Calculated properties

compound & functional & q_Hirshfeld(Pt) in the first reactant [e] & length of the reacting N–N bond in the second reactant [angstrom] & Mayer bond order for the N-N bond of the second reactant that undergoes reaction & Hirshfeld partial charge on N at the reaction site of the second reactant [e] \\
\hline
the gas-phase oxidative addition Pt(CH3)2(CO)2 + N2H4 → Pt(CH3)2(NH2)2(CO)2 & ωB97X-D3(BJ) & 0.27 & 1.42 & 1.08 & -0.23 \\